- cubic CdAu2Ca in Fm-3m, cubic, Ag_Au, 1 out of 16: r2SCAN meta-GGA density of states within about 0.4 eV of the Fermi energy 0.355 states/eV per atom
- rhombohedral Ga3In2As5 in R3m, rhombohedral, (11-20)-oriented surface, thickness t = 8.2 Å: DFT (PBEsol) nearest-neighbor distance averaged over all atoms 2.492 angstrom, film thickness measured between the outermost atomic centers 7.178 angstrom, smallest interatomic separation 2.426 angstrom
- InSb, (100) film, about 12 Å thick, with As for the outermost Sb: RPBE electron work function 4.07 eV
- Ge7Si5 in P3m1: GFN1-xTB (tight binding) second-order elastic constant C33 144.7 GPa, second-order elastic constant C44 28.87 GPa, Poisson's ratio from the Hill-averaged bulk and shear moduli 0.291, empirical Vickers hardness estimate 5.472 GPa